DFT results

## AgMg$_2$GeTe$_4$ [I$\bar{4}$2m]
r2SCAN+rVV10 results
Ge-site V$_{zz}$: -0.40 ×10²¹ V/m²
(V$_{xx}$ − V$_{yy}$)/V$_{zz}$ at the Ge site: 0.00
Ge quadrupolar coupling magnitude: 1.91 MHz
position of the highest-frequency peak in the germanium NQR spectrum: 0.319 MHz
Te-site V$_{zz}$: 33.1 ×10²¹ V/m²
(V$_{xx}$ − V$_{yy}$)/V$_{zz}$ at the Te site: 0.03

## La$_2$RuCu$_3$ [Cm]
r2SCAN results
Ru-site V$_{zz}$: -8.06 ×10²¹ V/m²
(V$_{xx}$ − V$_{yy}$)/V$_{zz}$ at the Ru site: 0.13
Ru quadrupolar coupling magnitude: 89.7 MHz
position of the highest-frequency peak in the ruthenium NQR spectrum: 26.8 MHz

## inverse spinel NiGa$_2$O$_4$ [Imma]
r2SCAN+U results
Ni-site V$_{zz}$: 1.49 ×10²¹ V/m²
(V$_{xx}$ − V$_{yy}$)/V$_{zz}$ at the Ni site: 0.06
Ni quadrupolar coupling magnitude: 5.85 MHz
position of the highest-frequency peak in the nickel NQR spectrum: 2.93 MHz

## mascagnite ((NH$_4$)$_2$SO$_4$)
r2SCAN+rVV10 results
S-site V$_{zz}$: -0.46 ×10²¹ V/m²
(V$_{xx}$ − V$_{yy}$)/V$_{zz}$ at the S site: 0.62
S quadrupolar coupling magnitude: 0.775 MHz
position of the highest-frequency peak in the sulfur NQR spectrum: 0.411 MHz

## PdCrTiO6 [P42nm]
r2SCAN results
Cr-site V$_{zz}$: -7.83 ×10²¹ V/m²
(V$_{xx}$ − V$_{yy}$)/V$_{zz}$ at the Cr site: 0.26
Cr quadrupolar coupling magnitude: 28.4 MHz
position of the highest-frequency peak in the chromium NQR spectrum: 14.4 MHz
Ti-site V$_{zz}$: 1.96 ×10²¹ V/m²
(V$_{xx}$ − V$_{yy}$)/V$_{zz}$ at the Ti site: 0.46

## AgMg(CO3)2 [P-1]
r2SCAN results
C-site V$_{zz}$: 2.91 ×10²¹ V/m²
(V$_{xx}$ − V$_{yy}$)/V$_{zz}$ at the C site: 0.26

## RaGa$_2$SiSe$_6$ [P1]
r2SCAN+rVV10 results
Ra-site V$_{zz}$: 3.42 ×10²¹ V/m²
(V$_{xx}$ − V$_{yy}$)/V$_{zz}$ at the Ra site: 0.89
Si-site V$_{zz}$: 0.46 ×10²¹ V/m²
(V$_{xx}$ − V$_{yy}$)/V$_{zz}$ at the Si site: 0.28

## C$_{10}$H$_{14}$Cu$_2$I$_2$N$_4$Se$_2$ [P2$_1$/c]
r2SCAN+rVV10 results
I-site V$_{zz}$: 26.6 ×10²¹ V/m²
(V$_{xx}$ − V$_{yy}$)/V$_{zz}$ at the I site: 0.86
I quadrupolar coupling magnitude: 443 MHz
position of the highest-frequency peak in the iodine NQR spectrum: 120 MHz

## C$_{10}$H$_{12}$N$_8$S$_2$Zn [C2/c]
r2SCAN+rVV10 results
Zn-site V$_{zz}$: -3.30 ×10²¹ V/m²
(V$_{xx}$ − V$_{yy}$)/V$_{zz}$ at the Zn site: 0.40
Zn quadrupolar coupling magnitude: 9.73 MHz
position of the highest-frequency peak in the zinc NQR spectrum: 2.83 MHz
S-site V$_{zz}$: 20.2 ×10²¹ V/m²
(V$_{xx}$ − V$_{yy}$)/V$_{zz}$ at the S site: 0.03

## Sc$_2$FeSnSi [C2/m]
r2SCAN results
Fe-site V$_{zz}$: -3.19 ×10²¹ V/m²
(V$_{xx}$ − V$_{yy}$)/V$_{zz}$ at the Fe site: 0.48
Sn-site V$_{zz}$: 14.9 ×10²¹ V/m²
(V$_{xx}$ − V$_{yy}$)/V$_{zz}$ at the Sn site: 0.17
Si-site V$_{zz}$: 2.84 ×10²¹ V/m²
(V$_{xx}$ − V$_{yy}$)/V$_{zz}$ at the Si site: 0.99

## KTeF5 [Pbcm]
r2SCAN results
K-site V$_{zz}$: -0.44 ×10²¹ V/m²
(V$_{xx}$ − V$_{yy}$)/V$_{zz}$ at the K site: 0.22
K quadrupolar coupling magnitude: 0.637 MHz
position of the highest-frequency peak in the potassium NQR spectrum: 0.321 MHz
Te-site V$_{zz}$: -41.2 ×10²¹ V/m²
(V$_{xx}$ − V$_{yy}$)/V$_{zz}$ at the Te site: 0.06

## K$_2$LaUTe$_4$ [P2/m]
r2SCAN+rVV10 results
La-site V$_{zz}$: 1.61 ×10²¹ V/m²
(V$_{xx}$ − V$_{yy}$)/V$_{zz}$ at the La site: 0.15
La quadrupolar coupling magnitude: 8.00 MHz
position of the highest-frequency peak in the lanthanum NQR spectrum: 1.71 MHz

## CsYGeBr6 [P312, No. 149]
r2SCAN+rVV10 results
Ge-site V$_{zz}$: -0.45 ×10²¹ V/m²
(V$_{xx}$ − V$_{yy}$)/V$_{zz}$ at the Ge site: 0.00
Ge quadrupolar coupling magnitude: 2.12 MHz
position of the highest-frequency peak in the germanium NQR spectrum: 0.353 MHz
Br-site V$_{zz}$: -12.3 ×10²¹ V/m²
(V$_{xx}$ − V$_{yy}$)/V$_{zz}$ at the Br site: 0.81

## RhPt$_7$ [Fm$\bar{3}$m]
r2SCAN results
Rh-site V$_{zz}$: 0.00 ×10²¹ V/m²

## Pd6Ag3Ga [P21/m]
r2SCAN results
Ga-site V$_{zz}$: 2.59 ×10²¹ V/m²
(V$_{xx}$ − V$_{yy}$)/V$_{zz}$ at the Ga site: 0.79
Ga quadrupolar coupling magnitude: 10.7 MHz
position of the highest-frequency peak in the gallium NQR spectrum: 5.88 MHz

## MgZr$_2$Co$_2$ [Immm]
r2SCAN results
Mg-site V$_{zz}$: 2.59 ×10²¹ V/m²
(V$_{xx}$ − V$_{yy}$)/V$_{zz}$ at the Mg site: 0.60
Mg quadrupolar coupling magnitude: 12.5 MHz
position of the highest-frequency peak in the magnesium NQR spectrum: 3.53 MHz
Zr-site V$_{zz}$: -1.31 ×10²¹ V/m²
(V$_{xx}$ − V$_{yy}$)/V$_{zz}$ at the Zr site: 0.58

## Ga$_4$SnTe$_7$ [Pmn2$_1$]
r2SCAN+rVV10 results
Sn-site V$_{zz}$: -11.7 ×10²¹ V/m²
(V$_{xx}$ − V$_{yy}$)/V$_{zz}$ at the Sn site: 0.86

## KAg2HfCl8 [P-1]
r2SCAN+rVV10 results
K-site V$_{zz}$: -2.12 ×10²¹ V/m²
(V$_{xx}$ − V$_{yy}$)/V$_{zz}$ at the K site: 0.54
K quadrupolar coupling magnitude: 3.10 MHz
position of the highest-frequency peak in the potassium NQR spectrum: 1.62 MHz
Ag-site V$_{zz}$: -6.69 ×10²¹ V/m²
(V$_{xx}$ − V$_{yy}$)/V$_{zz}$ at the Ag site: 0.70

## IrPd2Sb6 [P-31m]
r2SCAN results
Pd-site V$_{zz}$: 1.83 ×10²¹ V/m²
(V$_{xx}$ − V$_{yy}$)/V$_{zz}$ at the Pd site: 0.00
Pd quadrupolar coupling magnitude: 29.1 MHz
position of the highest-frequency peak in the palladium NQR spectrum: 8.74 MHz
Sb-site V$_{zz}$: 15.1 ×10²¹ V/m²
(V$_{xx}$ − V$_{yy}$)/V$_{zz}$ at the Sb site: 0.51

## Rb2AmTe3O12 [R-3m]
r2SCAN results
Rb-site V$_{zz}$: -0.63 ×10²¹ V/m²
(V$_{xx}$ − V$_{yy}$)/V$_{zz}$ at the Rb site: 0.00
Rb quadrupolar coupling magnitude: 2.02 MHz
position of the highest-frequency peak in the rubidium NQR spectrum: 1.01 MHz
Te-site V$_{zz}$: -18.3 ×10²¹ V/m²
(V$_{xx}$ − V$_{yy}$)/V$_{zz}$ at the Te site: 0.27

## Ti$_5$Sb$_3$ [P6$_3$/mcm]
r2SCAN results
Sb-site V$_{zz}$: 8.56 ×10²¹ V/m²
(V$_{xx}$ − V$_{yy}$)/V$_{zz}$ at the Sb site: 0.68
Sb quadrupolar coupling magnitude: 112 MHz
position of the highest-frequency peak in the antimony NQR spectrum: 31.4 MHz

## LiCaVF6 [P312]
r2SCAN+U results
F-site V$_{zz}$: 5.60 ×10²¹ V/m²
(V$_{xx}$ − V$_{yy}$)/V$_{zz}$ at the F site: 0.51

## BaAg$_4$Al$_4$ [P4$_2$/nmc]
r2SCAN results
Ba-site V$_{zz}$: -1.04 ×10²¹ V/m²
(V$_{xx}$ − V$_{yy}$)/V$_{zz}$ at the Ba site: 0.00
Ba quadrupolar coupling magnitude: 5.94 MHz
position of the highest-frequency peak in the barium NQR spectrum: 2.97 MHz
Ag-site V$_{zz}$: -4.97 ×10²¹ V/m²
(V$_{xx}$ − V$_{yy}$)/V$_{zz}$ at the Ag site: 0.68

## orthorhombic TmVO$_3$
r2SCAN+U results
V-site V$_{zz}$: -8.13 ×10²¹ V/m²
(V$_{xx}$ − V$_{yy}$)/V$_{zz}$ at the V site: 0.23
V quadrupolar coupling magnitude: 10.2 MHz
position of the highest-frequency peak in the vanadium NQR spectrum: 2.18 MHz

## Mn2Pd5Au [Pbam]
r2SCAN results
Mn-site V$_{zz}$: -0.23 ×10²¹ V/m²
(V$_{xx}$ − V$_{yy}$)/V$_{zz}$ at the Mn site: 0.02
Mn quadrupolar coupling magnitude: 1.80 MHz
position of the highest-frequency peak in the manganese NQR spectrum: 0.539 MHz

## K$_2$SrAcO$_4$ [P2/m]
r2SCAN results
Sr-site V$_{zz}$: 6.93 ×10²¹ V/m²
(V$_{xx}$ − V$_{yy}$)/V$_{zz}$ at the Sr site: 0.89
Sr quadrupolar coupling magnitude: 51.1 MHz
position of the highest-frequency peak in the strontium NQR spectrum: 7.94 MHz
Ac-site V$_{zz}$: 54.7 ×10²¹ V/m²
(V$_{xx}$ − V$_{yy}$)/V$_{zz}$ at the Ac site: 0.90

## Rh$_5$Pt$_4$Ga$_4$ [I4/m]
r2SCAN results
Ga-site V$_{zz}$: 5.36 ×10²¹ V/m²
(V$_{xx}$ − V$_{yy}$)/V$_{zz}$ at the Ga site: 0.17
Ga quadrupolar coupling magnitude: 22.1 MHz
position of the highest-frequency peak in the gallium NQR spectrum: 11.1 MHz

## BaLaCuS3 [Pnma]
r2SCAN+rVV10 results
Ba-site V$_{zz}$: 7.40 ×10²¹ V/m²
(V$_{xx}$ − V$_{yy}$)/V$_{zz}$ at the Ba site: 0.18
Ba quadrupolar coupling magnitude: 42.2 MHz
position of the highest-frequency peak in the barium NQR spectrum: 21.2 MHz
La-site V$_{zz}$: -4.20 ×10²¹ V/m²
(V$_{xx}$ − V$_{yy}$)/V$_{zz}$ at the La site: 1

## V$_{10}$Ge$_6$N [P$\bar{3}$1m]
r2SCAN results
Ge-site V$_{zz}$: -9.46 ×10²¹ V/m²
(V$_{xx}$ − V$_{yy}$)/V$_{zz}$ at the Ge site: 0.79
Ge quadrupolar coupling magnitude: 44.8 MHz
position of the highest-frequency peak in the germanium NQR spectrum: 7.08 MHz
N-site V$_{zz}$: -0.44 ×10²¹ V/m²
(V$_{xx}$ − V$_{yy}$)/V$_{zz}$ at the N site: 0.00

## Ba$_2$SrAu [Pnna]
r2SCAN results
Ba-site V$_{zz}$: 3.77 ×10²¹ V/m²
(V$_{xx}$ − V$_{yy}$)/V$_{zz}$ at the Ba site: 0.29
Ba quadrupolar coupling magnitude: 21.5 MHz
position of the highest-frequency peak in the barium NQR spectrum: 10.9 MHz
Sr-site V$_{zz}$: -5.52 ×10²¹ V/m²
(V$_{xx}$ − V$_{yy}$)/V$_{zz}$ at the Sr site: 0.19

## Sc$_2$WRuC$_3$ [Cm]
r2SCAN results
W-site V$_{zz}$: -39.9 ×10²¹ V/m²
(V$_{xx}$ − V$_{yy}$)/V$_{zz}$ at the W site: 0.28
Ru-site V$_{zz}$: -8.59 ×10²¹ V/m²
(V$_{xx}$ − V$_{yy}$)/V$_{zz}$ at the Ru site: 0.51
Ru quadrupolar coupling magnitude: 95.5 MHz
position of the highest-frequency peak in the ruthenium NQR spectrum: 27.4 MHz

## Sr$_2$CaAg [Pnma]
r2SCAN results
Sr-site V$_{zz}$: 1.91 ×10²¹ V/m²
(V$_{xx}$ − V$_{yy}$)/V$_{zz}$ at the Sr site: 0.78
Sr quadrupolar coupling magnitude: 14.1 MHz
position of the highest-frequency peak in the strontium NQR spectrum: 2.23 MHz
Ca-site V$_{zz}$: -1.75 ×10²¹ V/m²
(V$_{xx}$ − V$_{yy}$)/V$_{zz}$ at the Ca site: 0.25